Calculated properties

monoclinic HfO2(010) between Pt(111) electrodes, Hf atom (bonded to 5 O at 2.06 to 2.25 Å and 2 Pt at 2.72 to 3.27 Å; 2.5 Å into the monoclinic HfO2(010) from the electrode's outer plane) in a stack; r2SCAN ΔSCF (remark: atoms' shifts narrowly missed their lab check; one small model of the interface; the oxide's binding energies are probably too high); difference of the Hf 4f binding energy from that of gaseous HfF4 (the solid's counted from the Fermi level, and the gas's from the vacuum level) -9.07 eV